Within r²SCAN, a native gallium interstitial complexed with a cadmium atom occupying a gallium lattice site (Ga_i–Cd_Ga) in gallium nitride (charge 0, atom: Ga with 3 N at 1.93 to 2.07 Å, 5 Ga at 2.27 to 2.59 Å and 1 Cd at 2.71 Å, part of the defect) is found to have a Ga Bader charge q (ground state) of 0.81 e and a Bader charge difference Δq of Ga (defective minus pristine crystal) of -0.80 e.